DFT results

## Na2Sr3PbO6 (space group C2/m)
DFT-HSE06 results
calculated least direct gap: 2.99 eV
calculated band gap with spin-orbit coupling: 2.88 eV
calculated least direct gap with spin-orbit coupling: 3.01 eV